Calculated properties

PBE+D3(BJ) gives W3MoSe8 (Pmm2) (remark: doubtful) an effective mass of electrons of 0.75 m_0. DFT (PBEsol) predicts that SnMgSiGeN4 (Cm) (+1% biaxial strain parallel to (001)) has an effective mass of electrons of 0.60 m_0. DFT (PBEsol) gives Na4SeSO8 (F222) (ε_[100] = -3.6%, uniaxial) an effective mass of electrons of 0.66 m_0. WC gives NaAuBr2 (R-3m) (at 0.5 GPa) an effective mass of electrons of 0.23 m_0. DFT (PBEsol) predicts that Na2Zn2O3 (P4_32_12) has an effective mass of electrons of 0.24 m_0. DFT (PBEsol) gives LuGa3O6 (R3) an effective mass of electrons of 0.26 m_0. DFT (PBEsol) gives SnSi2CO8 (C2) an effective mass of electrons of 0.62 m_0. DFT (PBEsol) gives cubic perovskite PbSnO3 (Pm-3m) an effective mass of electrons of 0.24 m_0.